Within PET-OMat-S (machine-learned potential), SrPt4In (space group F-43m) is found to have a G$_H$ of 40.48 GPa, a VRH Young's modulus of 109.7 GPa, an elastic constant C$_{11}$ of 171.7 GPa, an elastic constant C$_{12}$ of 102.7 GPa, an elastic constant C$_{44}$ of 45.01 GPa and an isotropic Poisson ratio (VRH) of 0.355. Within PET-OMat-S+D3(BJ) (machine-learned potential), Ga$_5$InSe$_6$ (space group Cm) is found to have a G$_H$ of 17.05 GPa, a VRH Young's modulus of 42.65 GPa, a highest Γ-point phonon frequency of the simulation cell of 295.8 cm^-1, a mixing energy relative to GaSe and InSe in the C2/m structure of -0.404 meV atom⁻¹ and an isotropic Poisson ratio (VRH) of 0.250. Hf$_5$BN$_4$ (space group I4/m) was studied in PET-OMAD-S (machine-learned potential), where its G$_H$ equals 154.0 GPa, its VRH Young's modulus equals 379.9 GPa, its elastic constant C$_{11}$ equals 482.3 GPa, its elastic constant C$_{12}$ equals 130.2 GPa, its elastic constant C$_{13}$ equals 96.31 GPa and its elastic constant C$_{33}$ equals 529.9 GPa. Pb$_3$Pt$_4$Ti$_4$Si (space group Pmm2) was studied in PET-OMat-S (machine-learned potential), where its G$_H$ equals 52.23 GPa, its VRH Young's modulus equals 138.8 GPa, its isotropic Poisson ratio (VRH) equals 0.328, its longitudinal sound speed in the polycrystalline material equals 4.279 km s⁻¹, its transverse elastic wave velocity in the polycrystal equals 2.163 km s⁻¹ and its Debye temperature Θ$_D$ from the average sound velocity equals 265.6 K. BiAuBa$_2$ (space group Fm-3m) was studied in PBEsol, where its G$_H$ equals 16.65 GPa, its VRH Young's modulus equals 43.10 GPa, its elastic constant C$_{11}$ equals 63.21 GPa, its elastic constant C$_{12}$ equals 20.88 GPa and its elastic constant C$_{44}$ equals 14.17 GPa. Ru$_2$Pd$_2$Ca$_2$SiGe$_3$ (space group C2) was studied in PET-OMat-S (machine-learned potential), where its G$_H$ equals 53.38 GPa, its VRH Young's modulus equals 136.1 GPa, its highest Γ-point phonon frequency of the simulation cell equals 338.7 cm^-1, its mixing energy relative to CaPdRuGe$_2$ and CaPdRuSi$_2$ in the I-4m2 structure equals -0.121 meV atom⁻¹, its isotropic Poisson ratio (VRH) equals 0.274 and its longitudinal sound speed in the polycrystalline material equals 5.046 km s⁻¹. Within rVV10, P$_2$Te$_3$ (space group C2/m) is found to have a G$_H$ of 17.40 GPa, a VRH Young's modulus of 43.17 GPa, a highest Γ-point phonon frequency of the simulation cell of 274.6 cm^-1 and an isotropic Poisson ratio (VRH) of 0.240. Within PET-MAD-S 1.6 (machine-learned potential), Au7Sn (space group Fm-3m) is found to have a G$_H$ of 14.34 GPa, a VRH Young's modulus of 41.26 GPa, an elastic constant C$_{11}$ of 131.3 GPa, an elastic constant C$_{12}$ of 103.5 GPa, an elastic constant C$_{44}$ of 14.61 GPa and an isotropic Poisson ratio (VRH) of 0.439. Within PET-MAD-S 1.6 (machine-learned potential), Cd$_3$MgTe$_3$Se (space group Pm) is found to have a G$_H$ of 13.46 GPa, a VRH Young's modulus of 36.24 GPa, a highest Γ-point phonon frequency of the simulation cell of 262.6 cm^-1, an isotropic Poisson ratio (VRH) of 0.346, a longitudinal sound speed in the polycrystalline material of 3.334 km s⁻¹ and a transverse elastic wave velocity in the polycrystal of 1.617 km s⁻¹. AlAgMg$_4$ (space group I422) was studied in PET-OMAD-S (machine-learned potential), where its G$_H$ equals 18.67 GPa, its VRH Young's modulus equals 49.84 GPa, its elastic constant C$_{11}$ equals 62.93 GPa, its elastic constant C$_{12}$ equals 48.27 GPa, its elastic constant C$_{13}$ equals 34.21 GPa and its elastic constant C$_{33}$ equals 96.37 GPa. Within HSE12, VCdMgO$_4$ (space group Cm) is found to have a G$_H$ of 48.99 GPa, a VRH Young's modulus of 131.1 GPa, a highest Γ-point phonon frequency of the simulation cell of 765.7 cm^-1, a largest local magnetic moment (spin contribution) of 0.846 Bohr magnetons, an isotropic Poisson ratio (VRH) of 0.338 and a longitudinal sound speed in the polycrystalline material of 6.385 km s⁻¹. Ta$_3$Te (space group Pm-3n) was studied in PET-OMAD-S (machine-learned potential), where its G$_H$ equals 90.36 GPa, its VRH Young's modulus equals 233.2 GPa, its elastic constant C$_{11}$ equals 334.8 GPa, its elastic constant C$_{12}$ equals 110.6 GPa, its elastic constant C$_{44}$ equals 78.22 GPa and its isotropic Poisson ratio (VRH) equals 0.290.